DFT results

When Sc3Rh2In3 (P-62m) is calculated with TM, the DOS within ~0.2 eV of E_F is 0.656 states/eV per atom. We ran PBEsol on Ag2CdHfSe2Te2 (Fmm2) and found that its ΔH_f is -0.4 eV atom⁻¹. We ran HSE06 on MgSrBa2 (F-43m, cubic) and found that its wavenumber of the lowest-lying optical phonon at the Brillouin zone centre (negative if imaginary) is 66.45 1/cm. We ran PBEsol on Zn3Mg2S4Se (I-4m2, tetragonal) and found that its ε_s is 8.